TASK predicts that Au4InSi (P-1) has a density of states within about 0.4 eV of the Fermi level of 0.267 states/eV per atom.
mBEEF gives a (001)-cut slab of In₂Ag₆Au₃ (thickness: approx. 10 Å, indexing: ordered cell, substitution: Bi for outermost Ag) (remark: doubtful) a density of states within about 0.2 eV of the Fermi level of 0.281 states/eV per atom.
HSE12s predicts that a Sn atom occupying a Si lattice site (SnSi) in tetragonal RhLaMgSi₂ (I-4m2, No. 119) (on 1 of 10 sublattice sites) has a density of states within about 0.4 eV of the Fermi level of 0.354 states/eV per atom.
r2SCAN+rVV10 gives a neutral vacancy on the Se sublattice (VSe) (site 1 of 3) in triclinic Ga₂ZnSSe₃ (P1, No. 1) (supercell size: 35 atoms, reference: pure elements) a formation energy of 2.82 eV.
TM predicts that the (100) surface plane of tetragonal Au₂YMg₂ (I4/mmm, No. 139) (4.0 Å thick film) (remark: doubtful: it includes the strain energy of another functional's geometry) has a surface energy of 1.21 J/m2.
r2SCAN+rVV10 predicts that the (10-10) surface plane of hexagonal Ni₄Zr₃Si₂ (P-62m, No. 189) (10.9 Å thick film) has a surface energy of 2.51 J/m2.
rVV10 gives monoclinic SbSeCl (P2₁/m, No. 11) a bulk modulus of 24 GPa.
MACE-MPA-0 (machine-learned potential) predicts that a neutral Ni antisite on the Mg site (NiMg) in cubic GaNiRuMg (F-43m, No. 216) (supercell size: 32 atoms, reference: pure elements) has a formation energy of 0.48 eV.
r2SCAN+D3(BJ) gives monoclinic ordered Sn₀.₂₅Ge₀.₇₅SSe₀.₅Te₀.₅ (Cm, No. 8) a mean distance from Ge to its 6 nearest neighbours of 2.682 Å and a mean distance from Sn to its 6 nearest neighbours of 2.668 Å.
HISS predicts that the (001) surface of TiTa6W5 (Immm) (6.8 Å film) (remark: doubtful: it includes the strain energy of another functional's geometry) has a surface energy of 3.44 J/m2.
hybrid DFT (HSE06) gives Hg substituting for Au (site 2 of 2) in Ba6IrPtAu2 (R3) (25% Hg) a density of states within about 0.4 eV of the Fermi level of 0.568 states/eV per atom.
PBEsol+DMFT gives the (10-10) surface plane of hexagonal Pt₅Mo (P-62m, No. 189) (4.1 Å thick film) a largest lasting moment of a d shell in the paramagnet of 0.470 μB, a largest instantaneous moment of a d shell of 1.893 μB and a mass enhancement of the quasiparticles of 1.096.
hybrid DFT (HSE06) predicts that the (110) surface of LaTaO4 (Cmc21) (3.8 Å film) has a calculated band gap of 5.57 eV.
PBEsol+DMFT gives tetragonal FeMn₄Ta₅ (P4/mmm, No. 123) a largest lasting moment of a d shell in the paramagnet of 0.600 μB, a largest instantaneous moment of a d shell of 1.773 μB and a mass enhancement of the quasiparticles of 1.500.
DFT (r2SCAN) predicts that an Y atom occupying a Ca lattice site (YCa) in rhombohedral AgPd₃Ca₂ (R-3m, No. 166) (25% Y substitution) has a density of states within about 0.4 eV of the Fermi level of 0.391 states/eV per atom.
optB88-vdW predicts that an Al atom occupying a Pt lattice site (AlPt) (4-fold site) in orthorhombic CuPt₃Ba₂Ge₄ (C222, No. 21) (on 1 of 9 sublattice sites) has a density of states within about 0.4 eV of the Fermi level of 0.484 states/eV per atom.
DFT (r2SCAN) gives Sr3Al3SiGeNbO14 (P3) (remark: doubtful) a hole mass (harmonic mean over directions) of 2.976 m_e.
DFT (r2SCAN) gives a neutral Cu antisite on the Pt site (CuPt) (site 3 of 3) in tetragonal CuPt₄Ca₂Si₃ (P-4m2, No. 115) (supercell size: 30 atoms, reference: pure elements) a formation energy of 1.48 eV.
DFT (PBEsol) predicts that hexagonal Pt₅Co (P-62m, No. 189) has a volume of 14.5 Å³/atom.
DFT (r2SCAN) gives hexagonal Ta₃Ti₃GeSi₂ (P-62m, No. 189) a density of states within about 0.4 eV of the Fermi level of 0.740 states/eV per atom, a shear modulus (Hill average) of 95.58 GPa, a Young's modulus (Hill average) of 244.8 GPa, an elastic constant C11 of 308.3 GPa, an elastic constant C12 of 112.4 GPa and an elastic constant C13 of 142.1 GPa.
HSE12s gives the (100) surface plane of tetragonal Hf₄MgN₅ (I4/m, No. 87) (10.6 Å thick film) a work function of 2.44 eV.
hybrid DFT (HSE06) gives the (100) surface plane of orthorhombic Rh₃Zr₃Hf₂ (Immm, No. 71) (6.8 Å thick film) a calculated band gap of 0.00 eV.
DFT (PBEsol) gives cubic CdNaAs (F-43m, No. 216) a shear modulus (Hill average) of 25.57 GPa, a Young's modulus (Hill average) of 64.34 GPa, an elastic constant C11 of 80.70 GPa, an elastic constant C12 of 26.13 GPa, an elastic constant C44 of 24.49 GPa and a Poisson's ratio (Hill average) of 0.258.
DFT (r2SCAN) predicts that monoclinic PtCoReV (P2/m, No. 10) has an elastic Debye temperature of 450.8 K.